DFT results

- Ca2PtNi3 in R-3m, Ti substituting for Ca, 1 in 8: r2SCAN+SOC (remark: doubtful: it includes the strain energy of another functional's geometry) energy of substitution 0.43 eV
- (110)-oriented B2 ScAg surface in #221, thickness t = 14.4 Å: DFT-LDA DOS near EF (about ±0.2 eV) 1.054 states/eV per atom
- Cd3Zn4Te7 in R3m, neutral Te vacancy (site 6 of 7), 42-atom cell, from the pure elements: HSE06 hybrid DFT (remark: doubtful: it includes the strain energy of another functional's geometry) formation energy 2.65 eV
- La₂Rh₄AgAs₃ (lanthanum rhodium silver arsenide) in #21, Cu substitutional on Rh (site 2 of 3), site fraction 1/12: r2SCAN+SOC (remark: doubtful: it includes the strain energy of another functional's geometry) energy of substitution 1.16 eV
- SiGe₄C₃ in #121: r2SCAN meta-GGA C44 145.1 GPa, ΔE_mix vs. I-42m Si₅C₃ and I-42m Ge₅C₃ 70.29 meV/atom, ν (Hill average) 0.181, Vickers hardness predicted by an empirical model 17.73 GPa, polycrystalline longitudinal sound velocity 7.594 km/s, polycrystalline transverse sound velocity 4.739 km/s
- BaAlGe (barium aluminum germanide) in #187, neutral Ge on the Al site, relative to the pure elements, supercell of 24 atoms: DFT-LDA (remark: doubtful: it includes the strain energy of another functional's geometry) formation energy 0.01 eV
- hexagonal chromium disilicide, Cu substitutional on Si, site fraction 1/18: rev-vdW-DF2 (remark: doubtful: it includes the strain energy of another functional's geometry) energy of substitution 0.88 eV
- Y3Ag2Al7 in C2/m, Ga substituting for Al (6-fold site), 1 in 21: DFT-LDA (remark: doubtful: it includes the strain energy of another functional's geometry) energy of substitution -0.09 eV
- scheelite-type scandium vanadate in #88, Pb substitutional on vanadium, x_Pb = 10%: DFT-LDA net μ_spin per cell 0.999 Bohr magnetons, highest spin moment of any atom 0.099 Bohr magnetons
- (10-10)-oriented ordered W₁.₅Mo₁.₅Al surface in #155, thickness t = 10.1 Å: optPBE-vdW (remark: doubtful: it includes the strain energy of another functional's geometry) surface energy σ 2.97 J m⁻²
- ZrTiSi (zirconium titanium silicide), thin film exposing the (001) face, approximately 7 Å thick, indexed in the ordered unit cell, with Nb on the outermost Zr sites: DFT (PBEsol) average nearest-neighbor distance 2.649 angstrom, vertical distance between the top and bottom atoms 4.413 angstrom, separation between a replacement atom and the closest atom in the rest of the thin film 2.654 angstrom
- ordered Sr₂PCl₀.₅Br₀.₅ in #10, neutral P vacancy (site 2 of 2), calculated in a cell of 32 atoms: HSE06 hybrid DFT (remark: doubtful) net μ_spin per cell 0.500 Bohr magnetons, highest spin moment of any atom 0.016 Bohr magnetons